First-principles data

ScCu5 (space group P6/mmm) was studied in r2SCAN meta-GGA, where its ΔHf equals -0.1 eV atom⁻¹.

orthorhombic Ca3Zn9Si2 (space group Immm) was studied in r2SCAN meta-GGA, where its ΔHf equals -0.2 eV atom⁻¹.

Within r2SCAN meta-GGA, orthorhombic Co2AuZn3 (space group Cmmm) is found to have a ΔHf of 0.0 eV atom⁻¹.

rhombohedral Ca2Y2Au3 (space group R-3m) was studied in r2SCAN meta-GGA, where its ΔHf equals -0.7 eV atom⁻¹.

orthorhombic TlSmMo2O8 (space group Pbcn) was studied in r2SCAN meta-GGA, where its ΔHf equals -2.4 eV atom⁻¹.

tetragonal CaPtGe3 (space group I4mm) was studied in r2SCAN meta-GGA, where its ΔHf equals -0.6 eV atom⁻¹.

monoclinic NaLaCl4 (space group C2/c) was studied in r2SCAN+rVV10, where its ΔHf equals -2.6 eV atom⁻¹.

Within r2SCAN meta-GGA, Ba8Cr3N8 (space group C2/m) is found to have a ΔHf of -0.8 eV atom⁻¹.

Within r2SCAN+rVV10, rhombohedral InSn2Bi (space group R3m) is found to have a ΔHf of 0.1 eV atom⁻¹.

Within r2SCAN meta-GGA, cubic BaMg5 (space group F-43m) is found to have a ΔHf of 0.0 eV atom⁻¹.

Cs3CeY2Se6 (space group C2/m) was studied in r2SCAN+rVV10, where its ΔHf equals -2.0 eV atom⁻¹.

cubic TaNb2W (space group F-43m) was studied in r2SCAN meta-GGA, where its ΔHf equals 0.0 eV atom⁻¹.

Li2CO3 (space group P63/mcm) was studied in r2SCAN meta-GGA, where its ΔHf equals -2.0 eV atom⁻¹. In the lab, Li2CO3 (C2/c) shows a formation enthalpy of -1215.9 kJ/mol (298 K).

monoclinic zinc molybdate (ZnMoO4) (space group C2/c) was studied in r2SCAN+rVV10, where its ΔHf equals -2.0 eV atom⁻¹. As measured, ZnMoO4 (P-1) has a formation enthalpy of -1139.7 kJ/mol.

tetragonal BaCuZnSn2 (space group I-4m2) was studied in r2SCAN meta-GGA, where its ΔHf equals -0.4 eV atom⁻¹.

Within r2SCAN meta-GGA, YNi5Ge2 (space group Immm) is found to have a ΔHf of -0.4 eV atom⁻¹.